Computed values

Within ωB97X-D3(BJ), the gas-phase reaction Hf(CH3)2Cp2 + SiH3OH → Hf(OSiH3)(CH3)2Cp + CpH (second reactant: a molecular model of a lone silanol, in its smallest model; surface modeled: silica) is found to have a Hf-O distance (new bond in the first product) of 1.95 Å, a Hf-O Mayer bond order (new bond in the first product) of 0.97, a Hirshfeld charge on the Hf in the first product of 0.69 e, a H-C distance (new bond in the second product) of 1.11 Å and a H-C Mayer bond order (new bond in the second product) of 0.92. Within B3LYP-D4/C-PCM, the second intermediate in the aqueous cleavage of the Hf-O bond of Hf(OH)3-OTi(OH)3 (a cluster model of doped or mixed HfO2) by HF2⁻ (3 further explicit waters, etchant at 1 mol/L, a path on which the metal first binds the new group; at this point: with the bond whole and a new group other than water on the metal) is found to have a Hf-O distance (bond to the leaving group) of 2.084 Å. Within B3LYP-D4/C-PCM, the intermediate in the aqueous cleavage of the Hf-O bond of Hf(OH)3-OZr(OH)3 (a cluster model of doped or mixed HfO2) by HF (3 further explicit waters, etchant at 1 mol/L, a path on which the metal first binds the new group; at this point: with the bond whole and a new group other than water on the metal) is found to have a Hf-O distance (bond to the leaving group) of 2.189 Å, a Hf-F distance (new bond) of 2.026 Å and an angle between the new bond and the bond to the leaving group of 85 degrees. Within B3LYP-D4/C-PCM, the second TS in the Hf-O bond-breaking reaction of the HfO₂ model cluster Hf(OH)₃-OHf(OH)₃ with HF₂⁻(aq) (3 further explicit waters, etchant at 1 mol/L, a path on which the metal first binds the new group; at this point: 2 H transfers) is found to have a Hf-O distance (bond to the leaving group) of 2.064 Å and a magnitude of the imaginary frequency of 1272 cm-1. the first transition state in the aqueous cleavage of the Hf-O bond of Hf(OH)3-OTi(OH)3 (a cluster model of doped or mixed HfO2) by HF (3 further explicit waters, etchant at 1 mol/L, a path on which the metal first binds the new group; at this point: Hf-F forms) was studied in B3LYP-D4/C-PCM, where its Hf-O distance (bond to the leaving group) equals 2.082 Å, its magnitude of the imaginary frequency equals 120 cm-1, its Hf-F distance (forming bond) equals 2.810 Å and its angle between the forming bond and the bond to the leaving group equals 80 degrees. the second intermediate in the aqueous cleavage of the Hf-O bond of Hf(OH)3-OZr(OH)3 (a cluster model of doped or mixed HfO2) by H2O2 (keeping its O-O bond) (3 further explicit waters, etchant at 1 mol/L, a path on which the metal first binds the new group; at this point: with the bond whole and a new group other than water on the metal) was studied in B3LYP-D4/C-PCM, where its Hf-O distance (bond to the leaving group) equals 2.196 Å. gaseous Hf(OH) was studied in PBE0-D3(BJ) (remark: spin-orbit coupling is treated only roughly), where its Hf-O distance (centre to ligand) equals 1.857 Å, its intrinsic atomic orbital charge on the central Hf equals 0.30 e and its Bader charge on the central Hf equals 0.66 e. the third transition state in the aqueous cleavage of the Hf-O bond of HfF3-OSi(OH)3 (a cluster model of a silicate of Hf) by HF2⁻ (3 further explicit waters, etchant at 1 mol/L, a path on which the metal first binds the new group; at this point: Hf-O breaks) was studied in B3LYP-D4/C-PCM, where its Hf-O distance (bond to the leaving group) equals 2.982 Å and its magnitude of the imaginary frequency equals 131 cm-1. the transition state of the gas-phase reaction Hf(CH3O)3Cp + SiH(OSiH3)3 → Hf(Si(OSiH3)3)(CH3O)2Cp + CH3OH (singlet path; second reactant: a molecular model of a hydride; surface modeled: silica) was studied in ωB97X-D3(BJ), where its Hf-O distance (breaking bond) equals 2.19 Å, its Hf-O Mayer bond order (breaking bond) equals 0.52, its H-Si distance (breaking bond) equals 1.86 Å, its H-Si Mayer bond order (breaking bond) equals 0.41, its Hf-Si distance (forming bond) equals 2.98 Å and its Hf-Si Mayer bond order (forming bond) equals 0.44. the transition state in the aqueous cleavage of the Hf-O bond of Hf(OH)3-OHf(OH)3 (a cluster model of HfO2) by acid hydrolysis with H3O⁺ (no further explicit waters, etchant at 1 mol/L, hydrolysis; at this point: Hf-O breaks) was studied in B3LYP-D4/C-PCM, where its Hf-O distance (bond to the leaving group) equals 3.424 Å and its magnitude of the imaginary frequency equals 38 cm-1. Within ωB97X-D3(BJ), the transition state of the gas-phase reaction Hf(CH3O)3Cp + Si(OH)(CH3)(OSiH3)2 → Hf(OSi(CH3)(OSiH3)2)(CH3O)2Cp + CH3OH (singlet path; second reactant: a molecular model of a silanol beside a methyl; surface modeled: a low-k organosilicate) is found to have a Hf-O distance (breaking bond) of 2.15 Å, a Hf-O Mayer bond order (breaking bond) of 0.62, a H-O distance (breaking bond) of 1.15 Å, a H-O Mayer bond order (breaking bond) of 0.51, a Hf-O distance (forming bond) of 2.23 Å and a Hf-O Mayer bond order (forming bond) of 0.51. Within ωB97X-D3(BJ), the transition state of the gas-phase reaction Hf(CH3O)(MeCp)2(CH3) + SiH3NHSiH3 → Hf(N(SiH3)2)(MeCp)2(CH3) + CH3OH (singlet path; second reactant: a molecular model of an imide bridge; surface modeled: silicon nitride) is found to have a Hf-O distance (breaking bond) of 2.27 Å, a Hf-O Mayer bond order (breaking bond) of 0.55, a H-N distance (breaking bond) of 1.29 Å, a H-N Mayer bond order (breaking bond) of 0.37, a Hf-N distance (forming bond) of 2.40 Å and a Hf-N Mayer bond order (forming bond) of 0.48. Within ωB97X-D3(BJ), an intermediate of the gas-phase reaction Hf(CH3O)(MeCp)2(CH3) + Si(NH2)4 → Hf(MeCp)2(CH3)(NH2) + Si(NH2)3(OCH3) (singlet, with both the old and the new bonds; second reactant: a molecular model of an amino group; surface modeled: silicon nitride) is found to have a Hf-O distance (bond that the reaction breaks) of 2.23 Å, a Hf-O Mayer bond order (bond that the reaction breaks) of 0.44, a Si-N distance (bond that the reaction breaks) of 1.83 Å, a Si-N Mayer bond order (bond that the reaction breaks) of 0.84, a Hf-N distance (bond that the reaction forms) of 2.29 Å and a Hf-N Mayer bond order (bond that the reaction forms) of 0.62. Within B3LYP-D4/C-PCM, the second transition state in the aqueous cleavage of the Hf-O bond of Hf(OH)3-OHf(OH)3 (a cluster model of HfO2) by HF2⁻ with NH4⁺ (3 further explicit waters, etchant at 1 mol/L, its parts already together, a path on which the metal first binds the new group; at this point: Hf-O breaks) is found to have a Hf-O distance (bond to the leaving group) of 3.301 Å and a magnitude of the imaginary frequency of 126 cm-1. the gas-phase reaction HfCpCl3 + HOSiH2OSiH2OH → Hf(OSiH2OSiH2OH)Cl3 + CpH (second reactant: a molecular model of a pair of neighbouring silanols; surface modeled: silica) was studied in ωB97X-D3(BJ) (remark: the new group bends back onto the metal, which a surface may not allow), where its Hf-O distance (new bond in the first product) equals 1.93 Å, its Hf-O Mayer bond order (new bond in the first product) equals 1.04 and its Hirshfeld charge on the Hf in the first product equals 0.69 e. Within ωB97X-D3(BJ), the gas-phase reaction HfCl₄ + HCOOH → Hf(HCOO)Cl₃ + HCl is found to have a Hf-O distance (new bond in the first product) of 2.16 Å, a Hf-O Mayer bond order (new bond in the first product) of 1.11, a Hirshfeld charge on the Hf in the first product of 0.69 e, a H-Cl distance (new bond in the second product) of 1.28 Å and a H-Cl Mayer bond order (new bond in the second product) of 0.99.